Computed values

CdHgSTe (P4/mmm) was studied in r²SCAN, where its E_form equals -0.3 eV/atom.